When Co3Ga2B2 (space group Cmmm) is calculated with DFT-r2SCAN, the ΔH_f is -0.12 eV atom⁻¹. We ran DFT-r2SCAN on dugganite-type Mn3O14P2Pb3Te (remark: the magnetic order is undecided) and found that its maximum on-site magnetic moment is 4.00 μB, its net magnetization is 0.17 T and its energetic preference for ferromagnetism over the lowest-lying alternative ordering is -6 meV per magnetic atom.